DFT results

At the LC-ωPBE-D3(BJ)/SMD//B3LYP-D4 level, the aqueous cleavage of the Si-O bond of Si(OH)3-OSi(OH)3 (a cluster model of SiO2) by acid hydrolysis with H3O⁺ (no further explicit waters, etchant at 1 mol/L, associative path) (remark: this method missed its lab check; with so few waters the separated reactants lie too high, so the etchant seems too reactive) shows an activation free energy at 25 °C (largest rise from the reactants or any earlier minimum) of 93.1 kJ/mol and a log10 of the pseudo-first-order Eyring rate constant per bond in s⁻¹ at 25 °C and 1 mol/L etchant of -3.5. According to r2SCAN-D4/SMD//B3LYP-D4, Ge–O bond cleavage in Ge(OH)<sub>3</sub>-OSiH<sub>3</sub> (a cluster model of SiGe oxide) by HF and H<sub>3</sub>O⁺ in aqueous solution (3 extra explicit H2O, [preassociated etchant] = 1 M, associative mechanism) (remark: this method missed its lab check) has an activation free energy at 25 °C (largest rise from the reactants or any earlier minimum) of 33.7 kJ/mol and a log10 of the pseudo-first-order Eyring rate constant per bond in s⁻¹ at 25 °C and 1 mol/L preassociated etchant of 6.9. At the r2SCAN-D4/SMD//B3LYP-D4 level, the aqueous cleavage of the Ge-Si bond of Ge(OSiH3)2(SiH3)-SiH3 (a cluster model of SiGe under its native oxide) by F⁻ (with 3 extra explicit water molecules and 1 M etchant, via an associative route) (remark: this method missed its lab check; B3LYP-D4 and ωB97M-V disagree, so the saddle may be misplaced; ωB97M-V's barriers for Ge and SiGe are far above those from measured etch rates) shows an activation free energy at 25 °C (largest rise from the reactants or any earlier minimum) of 132.1 kJ/mol and a log10 of the pseudo-first-order Eyring rate constant per bond in s⁻¹ at 25 °C and 1 mol/L etchant of -10.4. According to r2SCAN-D4/SMD//B3LYP-D4, the aqueous-phase reaction of HF with the borosilicate glass cluster model Si(OH)<sub>3</sub>-OB(OH)<sub>3</sub>⁻ that breaks the Si–O bond (3 additional explicit water molecules, 1 M etchant, associative pathway, not the lowest path found) (remark: this method missed its lab check) has an activation free energy at 25 °C (largest rise from the reactants or any earlier minimum) of 60.4 kJ/mol. At the LC-ωPBE-D3(BJ)/SMD//B3LYP-D4 level, the aqueous cleavage of the Si-O bond of Si(OH)2F-OSi(OH)3 (a cluster model of SiO2) by water (helped by NH4⁺) (3 further explicit waters, etchant at 1 mol/L, associative path) (remark: this method missed its lab check) shows an activation free energy at 25 °C (largest rise from the reactants or any earlier minimum) of 57.6 kJ/mol and a log10 of the pseudo-first-order Eyring rate constant per bond in s⁻¹ at 25 °C and 1 mol/L etchant of 2.7. At the r2SCAN-D4/SMD//B3LYP-D4 level, Si–H oxidation in Si(GeH<sub>3</sub>)(SiH<sub>3</sub>)(OH)–H (SiGe cluster model) by H<sub>2</sub>O<sub>2</sub>(aq) (3 further explicit waters, etchant at 1 mol/L, a second alternative to the lowest path found, one-step oxidation) (remark: this method missed its lab check) shows an activation free energy at 25 °C (largest rise from the reactants or any earlier minimum) of 83.1 kJ/mol. According to ωB97M-V/SMD//B3LYP-D4, the aqueous oxidation of the In-P bond of In(OH)2(H2O)-PH2 (a cluster model of InP) by H2O2 (3 further explicit waters, etchant at 1 mol/L, an alternative to the lowest path found, multistep oxidation) (remark: this method missed its lab check; probably too high, as this functional overestimates saddles with a long O-O bond; the metal has fewer neighbors than in many solids, so may react far more easily than its film; the metal may hold too few waters; ωB97M-V's barriers on metals are below measured ones) has an activation free energy at 25 °C (largest rise from the reactants or any earlier minimum) of 136.2 kJ/mol. At the ωB97M-V/C-PCM//B3LYP-D4 level, the ethylenediamine-assisted hydrolysis of the Si–Si bond in the silicon cluster model Si(OH)<sub>3</sub>-SiH<sub>3</sub> in aqueous solution (3 additional explicit water molecules, 1 M etchant, associative pathway, not the lowest path found) (remark: this method missed its lab check) shows an activation free energy at 25 °C (largest rise from the reactants or any earlier minimum) of 44.6 kJ/mol. According to ωB97M-V/C-PCM//B3LYP-D4, the aqueous cleavage of the Si-Si bond of Si(SiH3)2(OH)-SiH3 (a cluster model of silicon) by HF2⁻ (6 further explicit waters, etchant at 1 mol/L, associative path) (remark: this method missed its lab check) has an activation free energy at 25 °C (largest rise from the reactants or any earlier minimum) of 81.5 kJ/mol and a log10 of the pseudo-first-order Eyring rate constant per bond in s⁻¹ at 25 °C and 1 mol/L etchant of -1.5. According to PBE0-D3(BJ)/SMD//B3LYP-D4, HF<sub>2</sub>⁻-mediated Si–Ge bond scission in the SiGe model cluster SiF<sub>3</sub>-GeH<sub>3</sub> in water (with 3 extra explicit water molecules and 1 M etchant, via an associative route) (remark: this method missed its lab check; ωB97M-V's barriers for Ge and SiGe are far above those from measured etch rates) has an activation free energy at 25 °C (largest rise from the reactants or any earlier minimum) of 44.7 kJ/mol and a log10 of the pseudo-first-order Eyring rate constant per bond in s⁻¹ at 25 °C and 1 mol/L etchant of 5.0. According to ωB97M-V/C-PCM//B3LYP-D4, the aqueous cleavage of the Si-Si bond of SiH3-SiH3 (a cluster model of silicon) by F⁻ with NH4⁺ (3 further explicit waters, etchant at 1 mol/L, its parts already together, a second alternative to the lowest path found, associative path) (remark: this method missed its lab check) has an activation free energy at 25 °C (largest rise from the reactants or any earlier minimum) of 98.6 kJ/mol. According to PBE0-D3(BJ)/SMD//B3LYP-D4, HF<sub>2</sub>⁻ attack on SiH<sub>2</sub>(SiH<sub>3</sub>)–Br (molecular model of silicon after a halogen etch) in water with rupture of the Si–Br bond (with 3 extra explicit water molecules and 1 M etchant, via an associative route) (remark: this method missed its lab check; rough, as its top isn't a saddle) has an activation free energy at 25 °C (largest rise from the reactants or any earlier minimum) of 33.9 kJ/mol and a log10 of the pseudo-first-order Eyring rate constant per bond in s⁻¹ at 25 °C and 1 mol/L etchant of 6.9. According to ωB97M-V/C-PCM//B3LYP-D4, the aqueous cleavage of the Si-C bond of Si(OSiH3)3-CH3 (a cluster model of a low-k organosilicate) by water (helped by NH3) (3 further explicit waters, etchant at 1 mol/L, associative path) (remark: this method missed its lab check) has an activation free energy at 25 °C (largest rise from the reactants or any earlier minimum) of 175.6 kJ/mol and a log10 of the pseudo-first-order Eyring rate constant per bond in s⁻¹ at 25 °C and 1 mol/L etchant of -18.0. At the PBE0-D3(BJ)/SMD//B3LYP-D4 level, the oxidative attack of HO<sub>2</sub>⁻ on the Si–Si bond of the Si(SiH<sub>3</sub>)<sub>2</sub>(OH)–SiH<sub>3</sub> cluster model of Si in water (stepwise oxidation mechanism, 2 additional explicit waters, etchant concentration 1 mol/L) (remark: this method missed its lab check) shows an activation free energy at 25 °C (largest rise from the reactants or any earlier minimum) of 33.4 kJ/mol and a log10 of the pseudo-first-order Eyring rate constant per bond in s⁻¹ at 25 °C and 1 mol/L etchant of 6.9. According to PBE0-D3(BJ)/SMD//B3LYP-D4, the aqueous reaction SiF<sub>3</sub>-NHSiH<sub>3</sub> + HF + H<sub>3</sub>O⁺ (Si–N cleavage, silicon nitride cluster model) (3 additional explicit water molecules, 1 M preassociated etchant, alternative associative pathway, not the lowest path found) (remark: this method missed its lab check; rough, as a constrained structure stands in for a saddle; the vibrations don't confirm a saddle; a structure keeps a stray imaginary mode; ωB97M-V's Si-N barriers are far below those from measured etch rates) has an activation free energy at 25 °C (largest rise from the reactants or any earlier minimum) of 57.9 kJ/mol. According to LC-ωPBE-D3(BJ)/SMD//B3LYP-D4, Ti–N bond cleavage in Ti(OH)<sub>3</sub>-NHTi(OH)<sub>3</sub> (a cluster model of an oxidized titanium nitride surface) by NH<sub>3</sub> in aqueous solution (explicit solvation by 3 further H2O, 1 mol dm⁻³ etchant, mechanism in which the metal first coordinates the new ligand) (remark: this method missed its lab check; the metal has fewer neighbors than in many solids, so may react far more easily than its film; the metal may hold too few waters; ωB97M-V's barriers on metals are below measured ones; forms with a further bridge, which can be much lower, were left out) has an activation free energy at 25 °C (largest rise from the reactants or any earlier minimum) of 48.6 kJ/mol and a log10 of the pseudo-first-order Eyring rate constant per bond in s⁻¹ at 25 °C and 1 mol/L etchant of 4.3. According to LC-ωPBE-D3(BJ)/SMD//B3LYP-D4, the aqueous cleavage of the Si-N bond of SiCl(OH)2-NHSiH3 (a cluster model of nitride with leftover Cl) by water (helped by H3PO4) (with 3 extra explicit water molecules and 1 M etchant, via an associative route) (remark: this method missed its lab check; ωB97M-V's Si-N barriers are far below those from measured etch rates) has an activation free energy at 25 °C (largest rise from the reactants or any earlier minimum) of 47.7 kJ/mol and a log10 of the pseudo-first-order Eyring rate constant per bond in s⁻¹ at 25 °C and 1 mol/L etchant of 4.4. At the LC-ωPBE-D3(BJ)/SMD//B3LYP-D4 level, the cleavage of the Si–C bond in Si(OH)<sub>3</sub>-CH(SiH<sub>3</sub>)<sub>2</sub> (model cluster for SiC or SiCO) by aqueous OH⁻ (with 3 extra explicit water molecules and 1 M etchant, via an associative route) (remark: this method missed its lab check) shows an activation free energy at 25 °C (largest rise from the reactants or any earlier minimum) of 87.6 kJ/mol and a log10 of the pseudo-first-order Eyring rate constant per bond in s⁻¹ at 25 °C and 1 mol/L etchant of -2.6. According to ωB97M-V/C-PCM//B3LYP-D4, the aqueous cleavage of the Si-N bond of Si(NH2)2-NH in the ring Si(NH2)2NH(SiH2NH) (a cluster model of silicon nitride) by water (3 further explicit waters, in pure water, an alternative to the lowest path found, associative path) (remark: this method missed its lab check; ωB97M-V's Si-N barriers are far below those from measured etch rates) has an activation free energy at 25 °C (largest rise from the reactants or any earlier minimum) of 81.7 kJ/mol. According to PBE0-D3(BJ)/SMD//B3LYP-D4, H<sub>3</sub>PO<sub>4</sub> attack on a Si(OSiH<sub>3</sub>)<sub>3</sub>-OH cluster representing SiO<sub>2</sub> with Si–O bond rupture in aqueous medium (with 3 extra explicit water molecules and 1 M etchant, via an associative route) (remark: this method missed its lab check) has an activation free energy at 25 °C (largest rise from the reactants or any earlier minimum) of 64.2 kJ/mol and a log10 of the pseudo-first-order Eyring rate constant per bond in s⁻¹ at 25 °C and 1 mol/L etchant of 1.5. At the ωB97M-V/SMD//B3LYP-D4 level, Si-Si bond cleavage in SiH<sub>2</sub>(OH)-SiH<sub>3</sub> (a cluster model of silicon) by HF<sub>2</sub>⁻ in aqueous solution (3 additional explicit water molecules, 1 M etchant, associative pathway, not the lowest path found) (remark: this method missed its lab check) shows an activation free energy at 25 °C (largest rise from the reactants or any earlier minimum) of 63.6 kJ/mol. At the ωB97M-V/C-PCM//B3LYP-D4 level, the aqueous cleavage of the Si-N bond of Si(OH)2-NH in the ring Si(OH)2NH(SiH2NH) (a cluster model of silicon nitride) by HF with H3O⁺ (3 extra explicit H2O, [preassociated etchant] = 1 M, associative mechanism) (remark: this method missed its lab check; ωB97M-V's Si-N barriers are far below those from measured etch rates) shows a Δ‡G at 25 °C (greatest increase from the reactants or any preceding local minimum, counting those off the path) of 3.2 kJ/mol and a log10 of the pseudo-first-order Eyring rate constant per bond in s⁻¹ at 25 °C and 1 mol/L preassociated etchant of 12.2. At the ωB97M-V/SMD//B3LYP-D4 level, the Ge–Si oxidation reaction between HO<sub>2</sub>⁻ and the GeH(GeH<sub>3</sub>)<sub>2</sub>–SiH<sub>3</sub> molecular cluster model of SiGe in aqueous solution (stepwise oxidation mechanism, 3 additional explicit waters, etchant concentration 1 mol/L) (remark: this method missed its lab check; ωB97M-V's barriers for Ge and SiGe are far above those from measured etch rates) shows an activation free energy at 25 °C (largest rise from the reactants or any earlier minimum) of 45.9 kJ/mol, a log10 of the pseudo-first-order Eyring rate constant per bond in s⁻¹ at 25 °C and 1 mol/L etchant of 4.8 and an Eyring log(k<sub>2</sub>/M⁻¹ s⁻¹) per bond at 25 °C and infinite dilution of 4.8. According to r2SCAN-D4/SMD//B3LYP-D4, Si–O bond cleavage in Si(OH)F<sub>2</sub>-OSiH<sub>3</sub> (a cluster model of SiO<sub>2</sub>) by F⁻ in aqueous solution (3 additional explicit water molecules, 1 M etchant, associative pathway, not the lowest path found) (remark: this method missed its lab check; rough, as a constrained structure stands in for a saddle) has an activation free energy at 25 °C (largest rise from the reactants or any earlier minimum) of 58.6 kJ/mol.